isolated O⁰–Na⁰ atom pair, lowest electronic state found, classical scattering by the repulsive part of the potential, by centre-of-mass energy
functional: scalar-relativistic Hartree-Fock
remark: not checked against measurements
momentum-transfer cross section at 100 eV: 1.69 Å²
momentum-transfer cross section at 300 eV: 0.874 Å²
momentum-transfer cross section at 1000 eV: 0.381 Å²
momentum-transfer cross section at 3000 eV: 0.140 Å²

H₂* dissociation to 2 H* on Mo(110) pre-covered with 8.9 Cl atoms/nm², 1.12 nm² cell
functional: RPBE//rev-vdW-DF2
forward barrier Ea,fwd, referenced to the adsorbed reactant: 0.83 eV
ETS relative to the gas-phase reactant: 0.88 eV

amorphous In-Ga mixed oxide with a molar In-to-Ga ratio of 1:1, O atom (bonded to 3 In and 1 Ga; 3.84 Å from the defect) at interstitial H (charge +1; as a hydroxyl; nearest metals In at 2.6 Å, In at 2.7 Å, Ga at 2.8 Å, In at 2.8 Å and Ga at 2.9 Å)
functional: r²SCAN
remark: not checked against measurements; a learned potential made the glass; without the cell's charged background, about 0.2 eV higher per unit of positive charge; with the core hole its sign may differ
ΔEB(O 1s, initial state) with respect to the pristine-film O average: 0.12 eV
O 1s BE shift (initial state only, same atom, defective minus pristine): 0.11 eV

Ta₂Se (No. 129), r2SCAN structure
functional: HSE06 + Boltzmann transport with a constant mean free path
remark: the same calculation in r2SCAN missed its lab check; without dispersion, so weakly bound layers or chains may lie too far apart; the mean Hall coefficient's sign depends on the scattering that is assumed; so anisotropic that a polycrystal's value can lie far from the mean
normal Hall coefficient at 295 K (low field along a, negative for n-type conduction): -7.00 ×10⁻¹⁰ m³/C
low-field ordinary Hall coefficient RH at 295 K for B ∥ c: 0.277 ×10⁻¹⁰ m³/C
295 K ordinary Hall coeff. (low field, avg. over directions, − for electrons, + for holes): -4.58 ×10⁻¹⁰ m³/C

I-covered NbSi₂(10-12) surface with Si termination (atomic I adlayer), 1.53 nm² cell
functional: RPBE//rev-vdW-DF2
remark: not checked against measurements; the surface itself rearranges; at best metastable in rev-vdW-DF2
mean formation energy per adsorbate at 8.5 per nm², against I2(g): -0.49 eV

gas-phase reaction HfF4(NHMe2) → HfF4 + HNMe2
functional: a collision-limit estimate on r2SCAN-D4//PBE0-D3(BJ)
remark: not checked against measurements
upper-limit estimate of log10(k∞ / s⁻¹) at T = 200 °C: 5.6
upper-limit estimate of log10(k∞ / s⁻¹) at T = 300 °C: 7.7
upper-limit estimate of log10(k∞ / s⁻¹) at T = 400 °C: 9.2

4H-SiC (P63mc), Hg on Si's site, on the hexagonal site of Si, net spin 1 μB at charge -1 and 0 μB at charge -2
functional: r²SCAN
remark: from an extrapolated curve; such barriers missed their lab check, and real ones can be far lower
classical activation energy for hole capture at charge -2, from the CC diagram: 1.65 eV

clean tungsten (110) surface, reaction iPrOH → C3H7O* + H* (by C-H scission; iPrOH = isopropanol), 1.13 nm² cell
functional: r2SCAN+rVV10
remark: not checked against measurements
E(adsorbed products) − E(separated reactants): -1.98 eV

indium-doped germanium (Fd-3m) with a substitutional dopant concentration of 3.4×10²⁰ cm⁻³ (0.781 at.%), periodic array of neutral dopants, at the undoped r2SCAN lattice, no spin-orbit coupling, conduction band edge taken at L
functional: LAK on r2SCAN geometries
remark: the same calculation in HSE06 missed its lab check
optical band gap widening: 0.337 eV
hole Drude effective mass: 0.289 m_0
ωp (unscreened): 1.28 eV

NiSi (No. 62), sulfur interstitial defect, most stable site, S takes a site of Ni and pushes that atom out, S next to 2 Ni and 4 Si, host Ni displaced off the lattice sites, S taken from H2S with release of H2
functional: PBEsol on rescaled r2SCAN geometries
remark: not checked against measurements
heat of solution without zero-point correction: 3.44 eV
ZPE-corrected solution energy (ZPE from r2SCAN): 3.36 eV

SiH₂Cl₂ on the Co/Si-terminated (100) surface of CoSi at an initial Cl coverage of 8.5 atoms nm⁻², 1.17 nm² cell
functional: rev-vdW-DF2
remark: this method missed its lab check on clean surfaces; the surface itself rearranges; it may split as it lands
adsorption energy E_ads (negative = bound): -0.31 eV

bare C54-TiSi2(001), surface Ti atom (bonded to 8 Si, and to O of the adsorbate; level with the adsorbate-free surface's top heavy atom; one of 2 alike) beside intact adsorbed CF3COOH, coverage 0.64 per nm²
functional: PBEsol ΔSCF on r2SCAN+rVV10 geometries
remark: its lab check passed, but had no case like this; the thin slab distorts; the surface is metastable, as it has a lower form; its calibration, in a metal, may not carry over
Ti 2p3/2 core-level binding energy relative to EF (calibrated against one experimental peak): 453.89 eV

one Li atom on a free-standing trigonal-prismatic (1H) MoS₂ monolayer missing two adjacent S atoms from its upper face
functional: RPBE on r2SCAN+rVV10 geometries
remark: not checked against measurements
through-sheet diffusion barrier from above, starting at the landing site: 4.49 eV
energy barrier for penetration through the sheet from below, measured from the landing site: 4.44 eV

polar orthorhombic (Pca21) ZrO2 with La on 6.25% of the cation sites and Ta on 6.25% of the cation sites, stress-free, one quasi-random Zr28La2Ta2O64 cell
functional: HSE
remark: not checked against measurements
⟨ε∞⟩: 4.69

LuRhSn (No. 189), r2SCAN structure
functional: LAK + Boltzmann transport with a constant mean free path
remark: the same calculation in r2SCAN missed its lab check
apparent Hall density at T = 295 K based on the magnitude of the average RH: 1.74 ×10²² cm⁻³
Hall mobility at 295 K divided by the mean free path in nm: 2.05 cm²/(V s)

Mo(CF₃)F₄⁻ + F dissociation channel of electron attachment to an isolated Mo(CF₃)F₅ molecule
functional: B2GP-PLYP-D3(BJ)//ωB97X-D3(BJ)
remark: not checked against measurements
thermochemical reaction threshold ΔE(0 K): -0.20 eV

gaseous GaH(NH3)⁻, doublet, in loosely held pieces, anion of: amminehydridogallium
functional: ωB97X-D3(BJ)
remark: the ion is at best metastable
Hirshfeld atomic charge of Ga: -0.67 e
Hirshfeld spin on Ga: 0.91

gas-phase reaction NbCl3 → NbCl2 + Cl
functional: a collision-limit estimate on CCSD(T)//PBE0-D3(BJ)
remark: not checked against measurements
upper-limit estimate of log10(k∞ / s⁻¹) at T = 200 °C: -29.0
upper-limit estimate of log10(k∞ / s⁻¹) at T = 300 °C: -21.2
upper-limit estimate of log10(k∞ / s⁻¹) at T = 400 °C: -15.6

Rh (No. 225), argon interstitial defect, under 1 bar of Ar, if no compound forms
functional: PBEsol on rescaled r2SCAN geometries
remark: not checked against measurements; the small cell strains the interstitial, raising its energy
log10 of the equilibrium concentration of dissolved Ar in atoms per host atom at 100 °C: -176.1
log10 of the equilibrium concentration of dissolved Ar in atoms per host atom at 400 °C: -100.8
log10 of the equilibrium concentration of dissolved Ar in atoms per host atom at 800 °C: -65.8

HfSiO4 (I41/amd), N on O's site next to a vacancy of O, charge +2, spin 1/2, about Cs symmetry
functional: DD-PBE0 on HSE06 geometries
net spin magnetization summed over all Hf sites: -0.02 electrons
net spin magnetization summed over all N sites: 0.87 electrons
net spin magnetization summed over all O sites: 0.13 electrons
net spin magnetization summed over all Si sites: 0.01 electrons

polar dissociation of an isolated SF₅Cl molecule to SF₅⁺ and Cl⁻ by electron impact
functional: CCSD(T)//ωB97X-D3(BJ)
remark: not checked against measurements
thermochemical reaction threshold ΔE(0 K): 8.55 eV

amorphous Ta₂O₅ surface bearing 4.7 OH groups per nm², reaction [C4H9S]* + MoCl5 → Cl* + [C4H9S]MoCl4 at a full inhibitor layer of butanethiol (bound by BuSH + OH* → C4H9S* + H2O; 3.1 per nm²), 1.27 nm² cell, gas at 10 Pa
functional: transition-state theory on r2SCAN+rVV10
remark: not checked against measurements; a higher saddle may lie on the way; from a constrained structure, not a true saddle; one patch of a glass that a learned potential made; other bonds change too; the products lie above the transition state; the slab has a lower form; with estimated vibrations
log10 of the reactive sticking probability at 400 °C: 0.0

Al(CH3) adsorbed on Al/Sc-terminated Al3Sc(111) precovered with 13.8 Al per nm², 1.16 nm² cell
functional: RPBE//rev-vdW-DF2
remark: the same calculation in rev-vdW-DF2 missed its lab check on clean surfaces
E_f [reference phases: Al(s), CH₄(g), H₂(g)]: 0.58 eV
adsorption energy penalty vs. the clean surface (positive = weaker binding): 0.29 eV

glassy Ga₂O₃, O atom (bonded to 3 Ga; 3.50 Å from the defect) at interstitial H (charge -1; as a hydroxyl; nearest metals Ga at 2.4 Å, Ga at 2.4 Å, Ga at 2.8 Å, Ga at 3.0 Å and Ga at 3.3 Å)
functional: r²SCAN
remark: such values missed their lab check; a learned potential made the glass; metals trap two of the electrons, and in HSE06 such forms are almost never as stable as charge +1; includes a lasting rearrangement of the glass
oxygen-17 quadrupolar coupling C_Q: 5.61 MHz
quadrupolar asymmetry parameter ηQ: 0.34